At the DFT-LDA level, La3Pt3P2 [Cmcm] (remark: doubtful: it includes the strain energy of another functional's geometry) shows an enthalpy of formation of -1.23 eV/atom.
At the N12 level, a nanosheet of HfS₆SnV [Cm] (1 layer) (remark: doubtful: it includes the strain energy of another functional's geometry) shows an enthalpy of formation of -0.79 eV/atom.
At the SOGGA11 level, As₂CaGa₂O₇ [R32] (remark: doubtful: it includes the strain energy of another functional's geometry) shows an enthalpy of formation of -1.51 eV/atom.
At the WC level, AuCu₂Zn [I-4m2] (remark: doubtful: it includes the strain energy of another functional's geometry) shows an enthalpy of formation of -0.12 eV/atom.
According to r2SCAN meta-GGA, Ta4GaGeC2 [P-6m2] has an enthalpy of formation of -0.57 eV/atom.
According to r2SCAN+D3(BJ), BRbS₃ [P2₁/c] has an enthalpy of formation of -0.93 eV/atom.
At the r2SCAN meta-GGA level, GeSbY₂ [Cmcm] shows an enthalpy of formation of -1.14 eV/atom.
At the MS-B86bl level, BaIn₂O₄ [Fd-3m] shows an enthalpy of formation of -1.78 eV/atom.
According to BEEF-vdW, CoIr₂Ti₄ [R-3m] (remark: doubtful: it includes the strain energy of another functional's geometry) has an enthalpy of formation of -0.57 eV/atom.
At the HSE06+D3(BJ) level, MoTe₄V [Cm] (remark: doubtful: it includes the strain energy of another functional's geometry) shows an enthalpy of formation of -0.33 eV/atom.
At the r2SCAN+SOC level, Cu₂HfS₂Se [C2/m] (remark: doubtful: it includes the strain energy of another functional's geometry) shows an enthalpy of formation of -0.97 eV/atom.
At the PET-MAD-S 1.6 (machine-learned potential) level, BaHfSe₃ [Cmcm] shows an enthalpy of formation of -1.86 eV/atom.